DFT results

| Formula | Case | Functional | Remark | Result |
|---|---|---|---|---|
| step acac + O → CH3C(O)CHC(CH2)O + OH with all species adsorbed on rhodium (100) | acac: acetylacetonate | harmonic transition-state theory on r²SCAN+rVV10//rev-vdW-DF2 | the same calculation in rev-vdW-DF2 missed its lab check on barriers | lg(kf/s⁻¹) at 200 °C, site-normalised, unit coverages 3.8; lg(kf/s⁻¹) at 300 °C, site-normalised, unit coverages 5.2; lg(kf/s⁻¹) at 400 °C, site-normalised, unit coverages 6.2; log10 of the reverse rate constant in s⁻¹ at 300 °C, per site at unit coverages 1.6 |
| the reaction CH2C* → CH2* + C* on Ir(100) | - | harmonic transition-state theory on optB88-vdW//rev-vdW-DF2 | the same calculation in rev-vdW-DF2 missed its lab check on barriers | lg(k_fwd/s⁻¹) at 200 °C -1.6; lg(k_fwd/s⁻¹) at 300 °C 1.0; lg(k_fwd/s⁻¹) at 400 °C 2.8; log10 of the reverse rate constant in s⁻¹ at 300 °C, per site at unit coverages -0.3 |